Computed values

At the rev-vdW-DF2 level, an iron atom occupying a molybdenum lattice site (FeMo) in hexagonal TiMoS4 (P-6m2, no. 187) (1 of 4 replaced) shows a total magnetization of the cell of 1.149 Bohr magnetons and a highest spin moment of any atom of 0.943 Bohr magnetons.
At the DFT (PBEsol) level, TiNb2Mo5 (Cm) (under -2.4% of biaxial strain in the (001) plane (on the ordered crystal's own axes)) shows a DOS within ~0.4 eV of EF of 0.701 states/eV per atom.
At the WC level, the (001) surface of face-centered cubic Zr (t_film = 4.5 Å) shows a work function Φ of 4.03 eV. When Zr (P63/mmc) is measured, the work function is 4.05 eV (thermionic).
According to DFT (PBEsol), monoclinic Mg3ZnF8 (C2/m, no. 12) has a cell parameter a of 9.297 Å, a lattice parameter b of 6.152 Å, a lattice parameter c of 4.653 Å and an angle between the a and c axes of the conventional cell of 90.15 deg.